Calculated properties

| Formula | Space group | Case | Functional | Remark | Result |
|---|---|---|---|---|---|
| monoclinic HfO2 | P21/c | La on Hf's site next to Sc on Hf's site, charge -1, spin 1/2, about C1 symmetry | r²SCAN on HSE06 geometries | this charge is never the stable one | total net spin on hafnium atoms -0.02 electrons; total net spin on lanthanum atoms 0.03 electrons; total net spin on oxygen atoms 1.00 electrons; total net spin on scandium atoms -0.01 electrons |
| molybdenum (Mo) | Im-3m | interstitial C paired with interstitial N, 108-site supercell, 2.85 Å apart, sharing 2 host neighbours, C beside 6 Mo, N beside 6 Mo | r2SCAN meta-GGA | not checked against measurements; the interaction reaches far, so further shells and periodic images may matter | binding energy (positive for attraction) 0.351 eV |
| H-covered Ge(110) surface, apart from the reacting sites | - | reaction SiF4(g) → SiF3* + F* (dissociative adsorption) at two bonded surface atoms (bare Ge and bare Ge), 1.36 nm² cell | HSE06-D3(BJ)//r²SCAN+rVV10 | not checked against measurements | binding energy before reaction (negative if bound) -0.28 eV; ΔE_rxn from the separated reactants to the product -0.63 eV |
| InGaZnO4 (amorphous, 6.9 surface OH per nm²) | - | C atom (in a molecule with no bond to the surface; bonded to H, 2 C and Ru; one of 8 alike) of intact adsorbed Ru(EtCp)2, coverage 0.86 per nm² | r²SCAN ΔSCF on r²SCAN+rVV10 geometries | not checked against measurements; one small patch, and a learned potential made the glass; the surface is metastable, as it has a lower form | core-level C 1s binding-energy shift (relative to C bonded to H, 2 C and Ru in gaseous Ru(EtCp)2, a mean over 8 such atoms) -0.57 eV; initial-state part of the C 1s shift (relative to C bonded to H, 2 C and Ru in gaseous Ru(EtCp)2, a mean over 8 such atoms) 0.40 eV; final-state (screening) part of the C 1s shift (relative to C bonded to H, 2 C and Ru in gaseous Ru(EtCp)2, a mean over 8 such atoms) -0.97 eV |
| added P atom in a-Ta50Si20N30 | - | relaxed from the largest voids, mean over sites | RPBE on r²SCAN geometries | not checked against measurements; a learned potential made the glass; the glass settled further at some sites | solution energy relative to bulk P 0.09 eV |
| rutile TiO2 with 1 Ti replaced by La and 1 interstitial lithium in a supercell of 16 formula units | - | lowest arrangement found, stress-free, space group P1, the ideal rutile cell's axes a ≤ b, single domain at 0 K and fixed strain | DFT-LDA | the same calculation in r2SCAN+rVV10 missed its lab check; the rutile cell is partly reconstructed; the rutile cell can't hold a distortion that may lower it; undoped rutile TiO2 comes out much too soft | large-signal εr (E ∥ c, ±1 MV/cm) 193; induced dipole moment per unit volume at 1 MV/cm along +c or −c, whichever is dielectrically stiffer 16.77 μC/cm2; charged energy density at 1 MV/cm along c, in the less polarisable sense 8.33 J/cm³; field-induced polarisation along c at 1 MV/cm, softer sense 17.24 μC/cm2; ESD at 1 MV/cm (along c, softer polarity) 8.57 J/cm³ |
| Ca,Ta-codoped polar orthorhombic Hf0.5Zr0.5O2 (Pca2₁) with 3.12% Ca and 6.25% Ta on the cation sites | - | stress-free, one quasi-random Zr15Hf14Ta2CaO64 cell, single domain, axis 1 the long one and 3 along the polarization as counted from fluorite | DFT-LDA | not checked against measurements | d33 piezoelectric coefficient -2.9 pm/V; d31 piezoelectric coefficient -1.2 pm/V; d32 piezoelectric coefficient -2.3 pm/V; d15 piezoelectric coefficient -1.5 pm/V; d24 piezoelectric coefficient 8.7 pm/V; clamped-film piezoelectric coefficient d33,f along c -4.15 pm/V |
| In-Zn-O in the amorphous phase (In:Zn at. ratio 2:1) | - | O atom (bonded to 4 In at 2.07 to 2.30 Å), defect-free, quenched sample 3 | HSE06 on r²SCAN geometries | such values missed their lab check; a learned potential made the glass | ¹⁷O quadrupolar coupling constant C_Q -2.85 MHz |
| amorphous In-Ga-Zn-O (In:Ga:Zn = 4:1:1) | - | In atom (with a share of the trapped electrons; neighbours O at 2.13, 2.19, 2.21 and 2.24 Å; nearest metal In at 2.87 Å; 4.19 Å from the defect) at interstitial H (charge -1; as a hydroxyl; nearest metals In at 2.5 Å, In at 2.5 Å, Zn at 2.5 Å, In at 2.8 Å and In at 3.0 Å) | LAK ΔSCF on r²SCAN geometries | not checked against measurements; a learned potential made the glass; metals trap two of the electrons, and in HSE06 such forms are almost never as stable as charge +1; includes a lasting rearrangement of the glass; without the cell's charged background, about 0.2 eV higher per unit of positive charge | In 3d core-level binding energy shift relative to the In average in the defect-free film -0.07 eV |
| gaseous MgCl(NEtMe) | - | name: chloro(ethylmethylamido)magnesium | CCSD(T)//ωB97X-D3(BJ) | not checked against measurements | VIE 7.82 eV; adiabatic IE 7.56 eV; adiabatic EA 0.68 eV; anion VDE 1.51 eV |
| amorphous In-Ga-Zn oxide (In:Ga:Zn = 5:1:6) | - | O atom (bonded to 3 In and 1 Zn at 1.98 to 2.25 Å), defect-free, quenched sample 7 | r2SCAN meta-GGA | such values missed their lab check; a learned potential made the glass | ¹⁷O quadrupolar coupling constant C_Q 1.98 MHz; electric field gradient asymmetry parameter 0.08 |
| baddeleyite (zirconia) | - | Ge–Ge complex (GeZr–GeZr), charge -1, spin 1/2, about C1 symmetry, nucleus: Ge with 5 O at 1.85 to 1.97 Å, part of the defect, 4.15 Å from the atom with the most spin | DD-PBE0 on HSE06 geometries | this charge is never the stable one | germanium-73 quadrupole coupling constant (QCC) -26.5 MHz; atomic spin population (Voronoi partitioning) 0.001 electrons |
| heavily doped ZnTe (F-43m) with 1.56% substitution of Te by P ([P] = 2.8×10²⁰ cm⁻³) | - | periodic array of neutral dopants, at the undoped r2SCAN+rVV10 lattice, no spin-orbit coupling | LAK on r²SCAN geometries | not checked against measurements | depth of EF below the valence-band edge for rigid undoped-host bands with the same hole count 0.102 eV; N(EF) of the undoped host with rigid bands at the same hole concentration 4.2e+21 per eV per cm³ |
| H2O* + I* -> HI* + OH* on Mo/Si-terminated tetragonal MoSi2 (110) | - | - | harmonic transition-state theory on RPBE//rev-vdW-DF2 | - | log10 of the forward reaction rate per site in s⁻¹ at unit coverages and 200 °C 1.6; log10 of the forward reaction rate per site in s⁻¹ at unit coverages and 300 °C 3.3; log10 of the forward reaction rate per site in s⁻¹ at unit coverages and 400 °C 4.5; log10 of the reverse rate constant in s⁻¹ at 300 °C, per site at unit coverages 11.4 |
| Ba,W-codoped polar orthorhombic ZrO2 (Pca2₁) with 3.12% Ba and 3.12% W on the cation sites | - | stress-free, one quasi-random Zr30BaWO64 cell, lowest unconstrained path found for polarization reversal in 32 formula units | r2SCAN meta-GGA | not checked against measurements | polarization reversal barrier 10.9 meV per formula unit |
| fluorite ceria | - | Ti interstitial (Ti_i) | HSE06 hybrid DFT | a lower state may be missing; may be too deep; less sure for a partly filled d or f shell; r2SCAN misplaces the host's 4f levels; a charge may not be stable; the host's gap may be too narrow; a less sure level; this method missed its lab check | E(2+/+) - E_VBM 2.93 eV; E_CBM - E(2+/+) 0.70 eV; E(+/0) - E_VBM 2.97 eV; E_CBM - E(+/0) 0.66 eV |
| gas-phase ion-pair formation e⁻ + SbMe2(NEtMe) → SbMe(NEtMe)⁺ + CH3⁻ + e⁻ | - | - | CCSD(T)//ωB97X-D3(BJ) | not checked against measurements | 0 K thermochemical threshold energy 8.63 eV |
| alpha-Ga2O3 | R-3c | interstitial Cu, charge +1, no free-carrier scattering, averaged over directions | HSE06 (partly with r²SCAN force constants) + T-matrix and Boltzmann transport | the same calculation in r2SCAN missed its lab check on dopants that give free carriers; the defect's scattering is probably a little low; rough, as an atom is too loosely held to be harmonic | kL (300 K, defect conc. 1e17 cm⁻³) 14.7 W/mK; 300 K lattice thermal conductivity at a defect density of 1E18 cm-3 14.6 W/mK; 300 K lattice thermal conductivity at a defect density of 1E19 cm-3 14.3 W/mK; lattice contribution to the thermal conductivity at 300 K with 1 × 10²⁰ defects per cm³ 12.1 W/mK; lattice thermal conductivity (LTC) with 1 × 10^21 defects/cm^3 at T = 300 K 7.03 W/mK |
| IrAl | Pm-3m | randomly placed Ti atoms on Al sites, 11.8 per 100 lattice sites, or 24% of the Al sites | LDA on PBEsol geometries | a cell changed shape, which a film might not allow | g(EF), electronic density of states per atom at the Fermi level 0.27 states/(eV atom) |
| an As vacancy with added 2 H near the interface of Al2O3 on As-terminated In0.5Ga0.5As(001) | - | 1.1 Å into the In0.5Ga0.5As from interface 1, the upper As-terminated (001) face of In0.5Ga0.5As against Al2O3 | r2SCAN meta-GGA | one site in one model; a metastable level in HSE06; the passivant doesn't stay bonded at the defect; its depth differs with its charge; the same calculation in HSE06 missed its lab check | +3/+2 trap level above the In0.5Ga0.5As valence band edge 0.15 eV |
| CH3C(CH)(CH3)NH2 adsorbed on W(110) | - | - | rev-vdW-DF2 | - | q_ads (Bader) -0.77 e; work function change upon adsorption at one adsorbate per 1.14 nm² -1.00 eV; highest harmonic vibrational frequency of the adsorbate 3397 cm^-1 |
| amorphous In-Ga-Zn-O (In:Ga:Zn = 1:1:2) | - | O atom (bonded to 2 In and 2 Zn; 3.52 Å from the defect) at two interstitial H from a split H2 (charge 0; as one H on metal and a hydroxyl; the metals nearest to either H are Zn at 1.6 Å, Zn at 2.5 Å, In at 2.6 Å, In at 2.6 Å and In at 2.8 Å) | r2SCAN meta-GGA | not checked against measurements; a learned potential made the glass; with the core hole its sign may differ | initial-state oxygen 1s core-electron binding energy minus its mean value in the film without defects -0.58 eV; ΔEB(O 1s, initial state) with respect to the same site in the defect-free cell 0.08 eV |
| ferroelectric orthorhombic (Pca2_1) ZrO2(001) sandwiched between CoAl(110) electrodes under short-circuit conditions | - | 8 cation planes thick, CsCl-type CoAl strained to fit the film, abrupt single-domain model, polarization counted from cubic fluorite, polarized from bottom to top, with one O moved from the film's outermost layer into the electrode at the bottom interface, one per 80 Å², neutral cell | RPBE on r²SCAN+rVV10 geometries | the same calculation in r2SCAN+rVV10 missed its lab check; the electrode is strained by up to 6.5%; an energy is sensitive to spin | O transfer energy from the film into the electrode 3.28 eV |
| dimerized Si(100)-(2×1) with one terminal Si-Cl bond per dimer atom | - | etch step (*Si)SiCl3 + H2O(g) → *SiH + SiCl3(OH)(g) (H2O breaking the last Si-Si back bond; once the site has reacted with 2 Cl2), 1.18 nm² cell | RPBE//r²SCAN+rVV10 | r2SCAN+rVV10 missed its lab check on barriers; includes the strain of a crowded layer; may include the relief of strain in an etched pit; the saddle covers only part of the step; the saddle may be that of another motion | energy barrier for the back reaction from the adsorbed product complex 4.99 eV |